orthorhombic Y₃AsSe₂ [Immm, orthorhombic] / r2SCAN meta-GGA / r2SCAN square-wire resistivity ρ (w = 8 nm, T = 300 K, any SOC correction included): 29.9 micro-ohm cm / Drude relaxation time at 300 K (r2SCAN, with any spin-orbit correction): 8.8 fs / electrical resistivity due to phonon scattering at 77 K in the Ziman approximation, using r2SCAN with any correction for spin-orbit interaction: 3.64 micro-ohm cm / unscreened plasma frequency (r2SCAN, spin-orbit corrected where applicable): 5.08 eV / d ln ρe-ph/dT at T = 300 K (r2SCAN, SOC-corrected where applicable): 0.356 % per K / resistivity along the most resistive direction divided by that along the least resistive (r²SCAN, any spin-orbit correction included): 1.39
Pd3Ag4 [Immm] / r2SCAN meta-GGA / r2SCAN square-wire resistivity ρ (w = 8 nm, T = 300 K, any SOC correction included): 10.9 micro-ohm cm / Drude relaxation time at 300 K (r2SCAN, with any spin-orbit correction): 52.5 fs / electrical resistivity due to phonon scattering at 77 K in the Ziman approximation, using r2SCAN with any correction for spin-orbit interaction: 0.43 micro-ohm cm / unscreened plasma frequency ωp from the r²SCAN functional: 6.19 eV / d ln ρe-ph/dT at T = 300 K (r2SCAN, SOC-corrected where applicable): 0.352 % per K / resistivity along the most resistive direction divided by that along the least resistive (r²SCAN, any spin-orbit correction included): 1.74
Ti3N2 [R-3c] / r2SCAN meta-GGA / r2SCAN square-wire resistivity ρ (w = 8 nm, T = 300 K, any SOC correction included): 49.0 micro-ohm cm / Drude relaxation time at 300 K (r2SCAN, with any spin-orbit correction): 12.7 fs / electrical resistivity due to phonon scattering at 77 K in the Ziman approximation, using r2SCAN with any correction for spin-orbit interaction: 2.91 micro-ohm cm / unscreened plasma frequency (r2SCAN, spin-orbit corrected where applicable): 2.93 eV / d ln ρe-ph/dT at T = 300 K (r2SCAN, SOC-corrected where applicable): 0.442 % per K / maximum-to-minimum directional resistivity ratio: 1.47
rhombohedral Sc₂N [R-3m, rhombohedral] / r2SCAN meta-GGA / r2SCAN square-wire resistivity ρ (w = 8 nm, T = 300 K, any SOC correction included): 34.0 micro-ohm cm / Drude relaxation time at 300 K (r2SCAN, with any spin-orbit correction): 12.2 fs / phonon-limited electrical resistivity at 77 K from the Ziman formula: 2.03 micro-ohm cm / unscreened plasma frequency (r2SCAN, spin-orbit corrected where applicable): 3.54 eV / d ln ρe-ph/dT at T = 300 K (r2SCAN, SOC-corrected where applicable): 0.439 % per K / resistivity along the most resistive direction divided by that along the least resistive (r²SCAN, any spin-orbit correction included): 3.95
orthorhombic Ca₂Cu₂Ga [Immm, orthorhombic] / r2SCAN meta-GGA / r2SCAN square-wire resistivity ρ (w = 8 nm, T = 300 K, any SOC correction included): 16.7 micro-ohm cm / Drude relaxation time at 300 K (r2SCAN, with any spin-orbit correction): 12.7 fs / electrical resistivity due to phonon scattering at 77 K in the Ziman approximation, using r2SCAN with any correction for spin-orbit interaction: 3.49 micro-ohm cm / unscreened plasma frequency (r2SCAN, spin-orbit corrected where applicable): 4.46 eV / d ln ρe-ph/dT at T = 300 K (r2SCAN, SOC-corrected where applicable): 0.352 % per K / resistivity along the most resistive direction divided by that along the least resistive (r²SCAN, any spin-orbit correction included): 4.44
monoclinic Zr₄N₅ [C2/m, monoclinic] / r2SCAN meta-GGA / r2SCAN square-wire resistivity ρ (w = 8 nm, T = 300 K, any SOC correction included): 69.5 micro-ohm cm / Drude relaxation time at 300 K (r2SCAN, with any spin-orbit correction): 7.3 fs / electrical resistivity due to phonon scattering at 77 K in the Ziman approximation, using r2SCAN with any correction for spin-orbit interaction: 6.90 micro-ohm cm / unscreened plasma frequency (r2SCAN, spin-orbit corrected where applicable): 2.76 eV / d ln ρe-ph/dT at T = 300 K (r2SCAN, SOC-corrected where applicable): 0.457 % per K / resistivity along the most resistive direction divided by that along the least resistive (r²SCAN, any spin-orbit correction included): 4.78
Ti3SiN2 [P63/mmc] / r2SCAN meta-GGA / r2SCAN square-wire resistivity ρ (w = 8 nm, T = 300 K, any SOC correction included): 65.4 micro-ohm cm / Drude relaxation time at 300 K (r2SCAN, with any spin-orbit correction): 9.2 fs / electrical resistivity due to phonon scattering at 77 K in the Ziman approximation, using r2SCAN with any correction for spin-orbit interaction: 3.96 micro-ohm cm / unscreened plasma frequency (r2SCAN, spin-orbit corrected where applicable): 3.17 eV / d ln ρe-ph/dT at T = 300 K (r2SCAN, SOC-corrected where applicable): 0.447 % per K / resistivity along the most resistive direction divided by that along the least resistive (r²SCAN, any spin-orbit correction included): 1.24
monoclinic Ag₂Cd [C2/c, monoclinic], spin-orbit: if heavy / r2SCAN meta-GGA / r2SCAN square-wire resistivity ρ (w = 8 nm, T = 300 K, any SOC correction included): 15.8 micro-ohm cm
hexagonal InTi₃N₂ [P6₃/mmc, hexagonal] / r2SCAN meta-GGA / r2SCAN square-wire resistivity ρ (w = 8 nm, T = 300 K, any SOC correction included): 95.7 micro-ohm cm / Drude relaxation time at 300 K: 8.0 fs / electrical resistivity due to phonon scattering at 77 K in the Ziman approximation, using r2SCAN with any correction for spin-orbit interaction: 5.57 micro-ohm cm / unscreened plasma frequency ωp from the r²SCAN functional: 2.82 eV / d ln ρe-ph/dT at T = 300 K (r2SCAN, SOC-corrected where applicable): 0.449 % per K / resistivity along the most resistive direction divided by that along the least resistive (r²SCAN, any spin-orbit correction included): 1.04
orthorhombic zirconium monogermanide [Cmcm, orthorhombic], spin-orbit: if heavy / r2SCAN meta-GGA / r2SCAN square-wire resistivity ρ (w = 8 nm, T = 300 K, any SOC correction included): 44.6 micro-ohm cm
Mg2InN [P63/mmc] / r2SCAN meta-GGA / r2SCAN square-wire resistivity ρ (w = 8 nm, T = 300 K, any SOC correction included): 42.2 micro-ohm cm / Drude relaxation time at 300 K (r2SCAN, with any spin-orbit correction): 4.9 fs / electrical resistivity due to phonon scattering at 77 K in the Ziman approximation, using r2SCAN with any correction for spin-orbit interaction: 9.11 micro-ohm cm / unscreened plasma frequency (r2SCAN, spin-orbit corrected where applicable): 4.88 eV / d ln ρe-ph/dT at T = 300 K (r2SCAN, SOC-corrected where applicable): 0.348 % per K / maximum-to-minimum directional resistivity ratio: 7.17
Heusler ScPd₂Al [Fm-3m, cubic] / r2SCAN meta-GGA / r2SCAN square-wire resistivity ρ (w = 8 nm, T = 300 K, any SOC correction included): 26.2 micro-ohm cm / Drude relaxation time at 300 K (r2SCAN, with any spin-orbit correction): 7.1 fs / electrical resistivity due to phonon scattering at 77 K in the Ziman approximation, using r2SCAN with any correction for spin-orbit interaction: 4.13 micro-ohm cm / unscreened plasma frequency ωp from the r²SCAN functional: 5.94 eV / d ln ρe-ph/dT at T = 300 K (r2SCAN, SOC-corrected where applicable): 0.345 % per K / resistivity along the most resistive direction divided by that along the least resistive (r²SCAN, any spin-orbit correction included): 1.00
KZr4Se8 [R-3m] / r2SCAN meta-GGA / r2SCAN square-wire resistivity ρ (w = 8 nm, T = 300 K, any SOC correction included): 104.2 micro-ohm cm / Drude relaxation time at 300 K (r2SCAN, with any spin-orbit correction): 9.7 fs / phonon-limited electrical resistivity at 77 K from the Ziman formula: 21.71 micro-ohm cm / unscreened plasma frequency (r2SCAN, spin-orbit corrected where applicable): 2.04 eV / d ln ρe-ph/dT at T = 300 K (r2SCAN, SOC-corrected where applicable): 0.354 % per K / resistivity along the most resistive direction divided by that along the least resistive (r²SCAN, any spin-orbit correction included): 64.63
monoclinic NbMoS₄ [Pm, monoclinic] / r2SCAN meta-GGA / r2SCAN square-wire resistivity ρ (w = 8 nm, T = 300 K, any SOC correction included): 126.9 micro-ohm cm / Drude relaxation time at 300 K (r2SCAN, with any spin-orbit correction): 5.7 fs / electrical resistivity due to phonon scattering at 77 K in the Ziman approximation, using r2SCAN with any correction for spin-orbit interaction: 31.06 micro-ohm cm / unscreened plasma frequency (r2SCAN, spin-orbit corrected where applicable): 1.97 eV / d ln ρe-ph/dT at T = 300 K (r2SCAN, SOC-corrected where applicable): 0.373 % per K / maximum-to-minimum directional resistivity ratio: 76.79
Zr3GeO [Cmcm] / r2SCAN meta-GGA / r2SCAN square-wire resistivity ρ (w = 8 nm, T = 300 K, any SOC correction included): 47.8 micro-ohm cm / Drude relaxation time at 300 K (r2SCAN, with any spin-orbit correction): 13.0 fs / electrical resistivity due to phonon scattering at 77 K in the Ziman approximation, using r2SCAN with any correction for spin-orbit interaction: 4.98 micro-ohm cm / unscreened plasma frequency (r2SCAN, spin-orbit corrected where applicable): 3.01 eV / d ln ρe-ph/dT at T = 300 K (r2SCAN, SOC-corrected where applicable): 0.388 % per K / maximum-to-minimum directional resistivity ratio: 3.14
monoclinic Y₃Se₂S₂ [C2/m, monoclinic] / r2SCAN meta-GGA / r2SCAN square-wire resistivity ρ (w = 8 nm, T = 300 K, any SOC correction included): 47.4 micro-ohm cm / Drude relaxation time at 300 K (r2SCAN, with any spin-orbit correction): 13.2 fs / electrical resistivity due to phonon scattering at 77 K in the Ziman approximation, using r2SCAN with any correction for spin-orbit interaction: 5.83 micro-ohm cm / unscreened plasma frequency (r2SCAN, spin-orbit corrected where applicable): 3.11 eV / d ln ρe-ph/dT at T = 300 K (r2SCAN, SOC-corrected where applicable): 0.366 % per K / maximum-to-minimum directional resistivity ratio: 2.06
orthorhombic Ca₂AlSi₃ [Imm2, orthorhombic] / r2SCAN meta-GGA / r2SCAN square-wire resistivity ρ (w = 8 nm, T = 300 K, any SOC correction included): 36.0 micro-ohm cm / Drude relaxation time at 300 K (r2SCAN, with any spin-orbit correction): 7.7 fs / electrical resistivity due to phonon scattering at 77 K in the Ziman approximation, using r2SCAN with any correction for spin-orbit interaction: 5.79 micro-ohm cm / unscreened plasma frequency (r2SCAN, spin-orbit corrected where applicable): 4.12 eV / d ln ρe-ph/dT at T = 300 K (r2SCAN, SOC-corrected where applicable): 0.371 % per K / resistivity along the most resistive direction divided by that along the least resistive (r²SCAN, any spin-orbit correction included): 2.12
rhombohedral ScTiN₂ [R-3m, rhombohedral] / r2SCAN meta-GGA / r2SCAN square-wire resistivity ρ (w = 8 nm, T = 300 K, any SOC correction included): 28.8 micro-ohm cm / Drude relaxation time at 300 K (r2SCAN, with any spin-orbit correction): 9.7 fs / electrical resistivity due to phonon scattering at 77 K in the Ziman approximation, using r2SCAN with any correction for spin-orbit interaction: 0.74 micro-ohm cm / unscreened plasma frequency (r2SCAN, spin-orbit corrected where applicable): 5.74 eV / phonon-limited TCR at 300 K: 0.489 % per K / resistivity along the most resistive direction divided by that along the least resistive (r²SCAN, any spin-orbit correction included): 1.07
monoclinic Sc₅GeSe₅ [C2/m, monoclinic] / r2SCAN meta-GGA / r2SCAN square-wire resistivity ρ (w = 8 nm, T = 300 K, any SOC correction included): 46.5 micro-ohm cm / Drude relaxation time at 300 K (r2SCAN, with any spin-orbit correction): 21.7 fs / electrical resistivity due to phonon scattering at 77 K in the Ziman approximation, using r2SCAN with any correction for spin-orbit interaction: 3.25 micro-ohm cm / unscreened plasma frequency (r2SCAN, spin-orbit corrected where applicable): 2.82 eV / d ln ρe-ph/dT at T = 300 K (r2SCAN, SOC-corrected where applicable): 0.382 % per K / maximum-to-minimum directional resistivity ratio: 1.27
monoclinic VB₃ [C2/m, monoclinic] / r2SCAN meta-GGA / r2SCAN square-wire resistivity ρ (w = 8 nm, T = 300 K, any SOC correction included): 32.0 micro-ohm cm / Drude relaxation time at 300 K (r2SCAN, with any spin-orbit correction): 35.8 fs / electrical resistivity due to phonon scattering at 77 K in the Ziman approximation, using r2SCAN with any correction for spin-orbit interaction: 0.36 micro-ohm cm / unscreened plasma frequency (r2SCAN, spin-orbit corrected where applicable): 3.09 eV / phonon-limited TCR at 300 K: 0.574 % per K / resistivity along the most resistive direction divided by that along the least resistive (r²SCAN, any spin-orbit correction included): 2.95
rhombohedral zirconium monoboride [R-3m, rhombohedral] / r2SCAN meta-GGA / r2SCAN square-wire resistivity ρ (w = 8 nm, T = 300 K, any SOC correction included): 25.7 micro-ohm cm / Drude relaxation time at 300 K (r2SCAN, with any spin-orbit correction): 20.1 fs / phonon-limited electrical resistivity at 77 K from the Ziman formula: 1.77 micro-ohm cm / unscreened plasma frequency (r2SCAN, spin-orbit corrected where applicable): 3.75 eV / d ln ρe-ph/dT at T = 300 K (r2SCAN, SOC-corrected where applicable): 0.408 % per K / resistivity along the most resistive direction divided by that along the least resistive (r²SCAN, any spin-orbit correction included): 4.19
hexagonal Sc₂AsSe [P6₃/mmc, hexagonal] / r2SCAN meta-GGA / r2SCAN square-wire resistivity ρ (w = 8 nm, T = 300 K, any SOC correction included): 31.9 micro-ohm cm / Drude relaxation time at 300 K (r2SCAN, with any spin-orbit correction): 14.1 fs / electrical resistivity due to phonon scattering at 77 K in the Ziman approximation, using r2SCAN with any correction for spin-orbit interaction: 2.99 micro-ohm cm / unscreened plasma frequency (r2SCAN, spin-orbit corrected where applicable): 3.61 eV / phonon-limited TCR at 300 K: 0.381 % per K / resistivity along the most resistive direction divided by that along the least resistive (r²SCAN, any spin-orbit correction included): 3.86
orthorhombic Sc₂GaAs [Cmcm, orthorhombic] / r2SCAN meta-GGA / r2SCAN square-wire resistivity ρ (w = 8 nm, T = 300 K, any SOC correction included): 42.4 micro-ohm cm / Drude relaxation time at 300 K (r2SCAN, with any spin-orbit correction): 17.3 fs / electrical resistivity due to phonon scattering at 77 K in the Ziman approximation, using r2SCAN with any correction for spin-orbit interaction: 4.49 micro-ohm cm / unscreened plasma frequency (r2SCAN, spin-orbit corrected where applicable): 2.85 eV / d ln ρe-ph/dT at T = 300 K (r2SCAN, SOC-corrected where applicable): 0.373 % per K / maximum-to-minimum directional resistivity ratio: 4.49
monoclinic Y₆Se₂S₃ [C2/m, monoclinic], spin-orbit: if heavy / r2SCAN meta-GGA / r2SCAN square-wire resistivity ρ (w = 8 nm, T = 300 K, any SOC correction included): 62.4 micro-ohm cm